Simulation summary

MoRu2Co (P-6m2, No. 187), (11-20) surface plane, 4.0 Å film
functional: r2SCAN
work function φ: 4.1 eV

Ca3Pd2Ga3Ge (P-62m, No. 189), (10-10) surface plane, 6.3 Å film
functional: HSE12
work function φ: 2.7 eV

ZrCoSi (P4/nmm, No. 129), (100) surface plane, 13.0 Å film
functional: r2SCAN
work function φ: 3.9 eV

ordered Hf0.75Ti0.25Te2, two-dimensional (2D) nanosheet
functional: PBEsol
work function φ: 4.8 eV

Fe4CoPd2Ni (P4mm, No. 99), (110) surface plane, 9.4 Å film
functional: PBEsol
work function φ: 4.7 eV

NbNiGe (Pnma), (010) surface, 5.6 Å film
functional: r²SCAN+rVV10
work function φ: 4.7 eV

BaAl2Sn2 (I4/mmm, No. 139), (100) surface plane, 4.7 Å film
functional: PBEsol
work function φ: 3.8 eV

HRhS2, phosphorus incorporated on the sulfur sublattice (4-fold site) in a sheet, 1 in 16
functional: r2SCAN
remark: doubtful
work function φ: 5.6 eV

Pt5Al (P4/mmm, No. 123), (110) surface plane, 9.8 Å film
functional: LDA+SOC
work function φ: 5.6 eV

TiHg, (101) thin film, about 14 Å thick
functional: WC
remark: doubtful
work function φ: 3.6 eV

NbCrN (P4/nmm), (110) surface, 4.2 Å film
functional: r2SCAN
work function φ: 3.8 eV

Mg5Bi (P-62m), (10-10) surface, 4.8 Å film
functional: rMS-RPBEl
work function φ: 3.5 eV

Zr6IrCu5 (Cmmm, No. 65), (010) surface plane, 6.8 Å film
functional: PBEsol
work function φ: 3.8 eV

Y3PdAl5 (P-62m, No. 189), (10-10) surface plane, 18.1 Å film
functional: SOGGA
work function φ: 3.3 eV

CuGePSe (R3m, No. 160), (11-20) surface plane, 5.8 Å film
functional: r²SCAN+SOC
work function φ: 5.4 eV

Pt4In, (100) film, about 9 Å thick ({310} on the underlying cubic axes)
functional: HSE06
work function φ: 5.0 eV

BaCo2Ga5 (Immm, No. 71), (100) surface plane, 10.1 Å film
functional: r²SCAN+rVV10
work function φ: 4.0 eV

CeAgGe (P63mc, No. 186), (11-20) surface plane, 9.0 Å film
functional: PBEsol
work function φ: 3.6 eV

AuSn2Bi (R3m, No. 160), (11-20) surface plane, 4.3 Å film
functional: PBEsol
work function φ: 4.6 eV

Sc5SbTe4 (I4/m, No. 87), (001) surface plane, 8.7 Å film
functional: PBEsol
work function φ: 3.4 eV

U2SbN2 (P-3m1, No. 164), (11-20) surface plane, 5.7 Å film
functional: rev-vdW-DF2+SOC
work function φ: 3.6 eV

Sr2NiGe2 (C2/m, No. 12), (010) surface plane, 6.4 Å film
functional: SG4
work function φ: 3.1 eV

AgF (P63/mmc), (10-10) surface, 5.3 Å film
functional: PBEsol
work function φ: 5.7 eV

LaIrZn (Pnma, No. 62), (100) surface plane, 10.6 Å film
functional: HSE06
work function φ: 4.0 eV

Ti3V, (110) thin film, about 11 Å thick, with Hf for the outermost Ti
functional: PBEsol
work function φ: 3.2 eV

CaAgGa4 (C2/m, No. 12), (110) surface plane, 5.1 Å film
functional: PBEsol
work function φ: 3.7 eV

TiS2 (P63mc), sheet, 3 layers
functional: LDA
remark: doubtful
work function φ: 6.0 eV

CaZn (Pm-3m), (110) surface, 10.2 Å film
functional: PBEsol
work function φ: 3.1 eV

TiTa2Nb6 (C2/m, No. 12), (001) surface plane, 10.0 Å film
functional: PBEsol
work function φ: 4.0 eV

NiAs-type AlP, (11-20) surface plane, 10.7 Å film
functional: HSE06
work function φ: 5.9 eV

Ca2PtAu (P4/mmm, No. 123), (110) surface plane, 5.0 Å film
functional: HSE06
work function φ: 2.7 eV

Zr2Pd3NiAl2 (P3m1, No. 156), (11-20) surface plane, 6.3 Å film
functional: r²SCAN+rVV10
work function φ: 4.4 eV